Simulation summary

A neutral Te atom on P's site in H-covered GaP(001), 2×2 reconstructed (dimers with one H each, 1.18 nm² simulation cell) was studied in RPBE//r2SCAN+rVV10 (remark: r2SCAN+rVV10 missed its lab check; the dopant has lost some of that site's bonds), where its segregation energy from the ninth atomic layer to the top atomic layer (a threefold site next to one anion) (negative if favourable) equals -1.69 eV. Within rev-vdW-DF2//r2SCAN+rVV10, a neutral Bi atom on P's site in H-covered GaP(001), 2×2 reconstructed (dimers with one H each, 1.18 nm² simulation cell) (remark: r2SCAN+rVV10 missed its lab check) is found to have a segregation energy from the ninth atomic layer to the top atomic layer (a threefold site next to one anion) (negative if favourable) of -1.56 eV, an E<sub>seg</sub> from atomic layer 9 to atomic layer 3 (negative if favourable) of -0.68 eV, a segregation energy E(atomic layer 5) − E(atomic layer 9) of -0.06 eV and a segregation energy, atomic layer 9 → atomic layer 7 (negative values favor segregation) of -0.13 eV.